Calculated properties

Within DFT (PBEsol), the band of the Si-H stretch of SiH bonded to four Mo (one mode per cell) at the reacting site after the step SiH2* → SiH* + H* (earlier: SiH4 dissociates at its bond to H, then the fragment gives H to the face) on bare Mo(110) surface (slab model with a cell area of 1.1 nm²) (remark: not checked against measurements; the product may have lower forms) is found to have an absolute IR intensity A per cell (E-field perpendicular to the surface) of 28 km/mol.

Within B3LYP-D4/C-PCM, the second intermediate in the aqueous cleavage of the Si-O bond of Si(OH)F2-OSiH3 (a cluster model of SiO2) by acid hydrolysis with H3O⁺ (6 further explicit waters, etchant at 1 mol/L, associative path; at this point: adduct) is found to have a d(Si–O) for the bond to the leaving group of 1.654 angstrom.